At the GAM level, AlIn (Pmma, No. 51) shows a N(E) within ~0.4 eV of E_F of 0.449 states/eV per atom.